Within r²SCAN+D3(BJ), LuSbO4 (space group I41/a) is found to have a static dielectric constant of 34.5.